DFT results

## hexagonal Na₂ThF₆ (No. 189), V_{Na}⁰, 27-atom cell, from the pure elements
MACE-MPA-0 (machine-learned potential) results
formation enthalpy: 5.19 eV

## BaSr2Sn3O9 (P-3m1)
DFT (r2SCAN) results
volume per atom: 13.7 A^3/atom

## trigonal ordered WS₀.₅Se₁.₅ (No. 156), Nb_{W} (next to 3 S and 3 Se), 1 in 8
r2SCAN+D3(BJ) results
calculated largest energy gap near the Fermi level: 0.842 eV
calculated HOMO-LUMO energy gap ΔEHL: 0.000 eV

## monoclinic ordered Hf₀.₅Zr₀.₅H₂ (010) (No. 12), 3.5 Å film
r2SCAN+rVV10 results
work function Φ: 2.75 eV

## Ca2In2O5 (Ima2)
HSE06+D3(BJ) results
calculated largest energy gap near the Fermi level: 2.256 eV
calculated HOMO-LUMO energy gap ΔEHL: 2.256 eV

## HfSnS4 (Imma)
DFT (r2SCAN) results
me*: 0.24 m_0

## monoclinic La₇RuPdTe₂ (No. 8), Ru_{La}⁰ (site 1 of 7), 33-atom cell
DFT (LDA) results
remark: doubtful: the average over energy may be far from the value at the Fermi level itself, and can even change the other way
electronic DOS in a window of about ±0.4 eV centered on the Fermi energy: 1.014 states/eV per atom

## m-hafnium oxide (001), 10.3 Å film
TPSS results
electron affinity (EA): 3.02 eV
experimental value: HfO2 (phase not stated): electron affinity = 2.5 eV

## rhombohedral ordered LiTa₀.₅Nb₀.₅O₃ (No. 146), W_{Ta}, 1 in 4
PBE0 results
calculated largest energy gap near the Fermi level: 3.867 eV
calculated HOMO-LUMO energy gap ΔEHL: 0.000 eV

## rhombohedral ordered Sc₀.₇₅Al₀.₂₅N (112̄0) (No. 166), 6.2 Å film
MACE-MPA-0 (machine-learned potential) results
γ_surf: 2.12 J/m^2

## Li2AgIn2 (R3m), neutral Li-on-Ag antisite, 35-atom cell, from the pure elements
PET-OMAD-S (machine-learned potential) results
formation enthalpy: -0.35 eV

## tetragonal ordered PbSe₀.₅S₀.₅ (No. 123)
PET-OMat-S (machine-learned potential) results
elastic Debye temperature θD: 194.7 K

## orthorhombic TiVO₄ (010) (No. 65), 6.5 Å film
AM05 results
remark: doubtful: it includes the strain energy of another functional's geometry
γ_surf: 0.33 J/m^2

## K2NiAs2 (Cmcm), (100) surface, 9.6 Å film
DFT (LDA) results
average nearest-neighbor distance: 2.646 Å
film thickness t from the outermost nuclear positions: 8.763 Å
closest atom–atom distance: 2.304 Å

## monoclinic NaCr₂S₄ (110) (No. 10), 9.0 Å film
DFT (PBE) results
electronic DOS in a window of about ±0.2 eV centered on the Fermi energy: 0.554 states/eV per atom
spin polarization P close to the Fermi level: 100 %
max. atomic spin moment ms: 2.603 μB

## trigonal AlInCO (No. 156)
DFT (r2SCAN) results
remark: doubtful: it includes the strain energy of another functional's geometry
formation energy referenced to the P3m1 phases of In₂CO and Al₂CO: 257.8 meV per atom

## diamond cubic silicon (001) (No. 227), 5.5 Å film, hydrogen-capped
vdW-DF-cx results
electron affinity (EA): 3.41 eV

## β-tungsten diphosphide (010), 11.1 Å film
DFT (PBEsol) results
γ_surf: 1.71 J/m^2

## orthorhombic Cd₂MnS₃ (010) (No. 44), 18.1 Å film
PBE+U results
magnetic moment per atom: 0.83 Bohr magnetons per atom

## hexagonal ZrSiC₂ (112̄0) (No. 186), 8.2 Å film
DFT (PBEsol) results
average nearest-neighbor distance: 1.926 Å
film thickness t from the outermost nuclear positions: 6.904 Å
closest atom–atom distance: 1.782 Å

## RuFe2Ni (P4/mmm), (110) surface, 8.4 Å film
DFT (r2SCAN) results
magnetic moment per atom: 2.07 Bohr magnetons per atom

## monoclinic NbSnS₄ (No. 10), 2D sheet, 1 layer
PBE+D3(BJ) results
average nearest-neighbor distance: 2.498 Å
thickness between the outermost atoms: 2.917 Å
cell parameter a: 3.506 Å
unit-cell edge length b: 6.420 Å

## trigonal ordered Ga₀.₇₅Al₀.₂₅P (No. 156), V_{P}⁰ (site 3 of 4), 32-atom cell, from the pure elements
MACE-MPA-0 (machine-learned potential) results
formation enthalpy: 2.92 eV

## tetragonal NiW (110) (No. 123), 11.2 Å film
DFT (r2SCAN) results
work function Φ: 4.39 eV